DFT results

formula	space group	case	method	remark	result	experiment
Mo2S3Se	No. 8	isolated sheet, 1L	rev-vdW-DF2	-	formation enthalpy -0.88 eV atom⁻¹	-
Na3Y3Se2S4	No. 2	-	TPSS	doubtful: it includes the strain energy of another functional's geometry	excess enthalpy over a mechanical mixture of R-3m NaYS2 and R-3m NaYSe2 5.110 meV atom⁻¹	-
FeB4	Pnnm	(010) surface, 10.5 Å film	DFT (PBEsol)	doubtful	mean density of states in a window of roughly ±0.2 eV centred on EF 0.259 states/eV per atom	-
2H-SiC	P63mc	(10-10) surface, 5.4 Å film, hydrogen-capped	r2SCAN+rVV10	doubtful: it includes the strain energy of another functional's geometry	E_surf with the bulk solid and H2 molecules as reference states 0.157 J m-2	-
β-Ga2Se3	Cc	(010) surface, 17.5 Å film	DFT (LDA)	-	ionization potential (IP) 5.47 eV	-
WMoS2Se2	No. 156	V_Mo× (next to 3 S and 3 Se), 36-atom host supercell	PBE+D3(BJ)	-	average nearest-neighbor outward relaxation at the defect site -0.017 Å; maximum change in position of a host atom 0.128 Å	-
LiCa2Mg	Fm-3m	-	PET-OMat-S (machine-learned potential)	-	formation enthalpy -0.03 eV atom⁻¹	-
Ca2Si3C	No. 155	-	PET-MAD-S 1.6 (machine-learned potential)	-	formation enthalpy -0.16 eV atom⁻¹	-
Bi4Sb4Se3S3Te6	No. 6	-	PBE+D3(BJ)	-	formation enthalpy -0.29 eV atom⁻¹	-
Be4CuAl	No. 8	Cu_Be× (12-fold site), biaxially strained by -4.5% in the (110) plane, cell of 36 atoms	PW91	-	mean density of states in a window of roughly ±0.4 eV centred on EF 0.164 states/eV per atom	-
Li2CdMn3O8	No. 166	V_Li×, 28-atom host supercell	LDA+U	-	total magnetization of the cell 17 μB; maximum spin magnetic moment on a single atom 3.133 μB	-
MgYGa	P-62m	(10-10) surface, 18.5 Å film	DFT (LDA)	-	avg. NN distance rNN 2.822 Å; slab thickness between the outermost nuclei 17.31 Å; shortest interatomic distance d_min 2.713 Å	-
lautite (CuAsS)	No. 62	(1 0 0) slab, d_slab = 11.3 Å	DFT (LDA)	-	ionization potential (IP) 4.61 eV	-
WMoTe4	No. 51	-	rVV10	-	cell volume per atom 26.6 A^3/atom	-
A15 V3Si	-	-	AM05	doubtful	mean density of states in a window of roughly ±0.4 eV centred on EF 1.160 states/eV per atom	-
Hg6MgZnS6Se2	Cm	-	hybrid DFT (HSE06)	-	calculated band-gap energy 1.00 eV	-
InN	-	Cu_i×, biaxially strained by -1.5% in the (0001) plane, cell of 36 atoms	DFT (PBEsol)	-	maximum change in position of a host atom 0.175 Å	-
rock-salt AgBr	Fm-3m	neutral Ag vacancy, 32-atom cell, Ag-rich	PET-OMat-S (machine-learned potential)	-	defect formation enthalpy ΔHf 0.00 eV	-
Ge5Si3	No. 160	Mn_Si (site 1 of 3), 1 of 12 replaced	DFT (PBE)	doubtful: the moment doesn't fit the electron count, so bands are partly filled on this k-mesh	total magnetization of the cell 3.15 μB; maximum spin magnetic moment on a single atom 3.158 μB	-
InGa2Al2Sb5	R3m	(11-20) surface, 4.4 Å film	DFT (PBEsol)	-	CBM depth below vacuum 3.80 eV	-
AgCd (1 1 0)	No. 221	d_slab = 11.7 Å	r2SCAN+D3(BJ)	-	vacuum work function 4.46 eV	-
HfZrGeTiO8	No. 3	-	DFT (PBE)	doubtful	effective mass of electrons 1.28 m_e	-
NbSnS4	No. 12	isolated sheet, 2 monolayers	PBE+D3(BJ)	-	vacuum work function 5.68 eV	-
Ga4As3P	No. 215	S_P, 1 of 4 replaced	DFT (PBE)	-	lattice constant a 5.712 Å; average nearest-neighbor distance at the 4-coordinate dopant site 2.517 Å; ΔV_atom/V_atom 1.444 %	-
δ1-MoN (11-20)	-	d_slab = 8.5 Å	DFT (PBE)	-	vacuum work function 4.30 eV	MoN (phase not stated): work function 5.33 eV (capacitor top electrode material)
RuIrO4	No. 65	Cl_O (next to 2 Ir and 1 Ru), biaxial ε∥ = -1.5% on (100) ≡ {110}_tet, doping level 1/16	LAK	-	mean density of states in a window of roughly ±0.4 eV centred on EF 0.486 states/eV per atom	-
CsKNO8I	No. 119	-	DFT (LDA)	-	formation enthalpy -0.69 eV atom⁻¹	-
InGaN2	-	(11-20) thin film, roughly 8 angstroms thick, using the ordered phase's crystallographic axes, outermost indium atoms replaced by yttrium	DFT (r2SCAN)	-	calculated direct gap Eg,dir 1.618 eV	-
AlAs (1 1 0)	-	d_slab = 4.1 Å	PBEsol+D3	-	CBM depth below vacuum 3.68 eV	AlAs (F-43m): electron affinity 3.56 eV
Sn2GeSiO8	No. 47	-	DFT (PBE)	-	lattice constant a 3.035 Å; b lattice parameter 6.424 Å; unit cell dimension c 6.579 Å	-
paratellurite (TeO2)	-	(0 0 1) slab, d_slab = 5.6 Å	hybrid DFT (HSE06)	-	ionization potential (IP) 6.67 eV	-
Cd2SSe (11-20)	No. 156	d_slab = 6.3 Å	MACE-MPA-0 (machine-learned potential)	-	surface energy 0.28 J m-2	-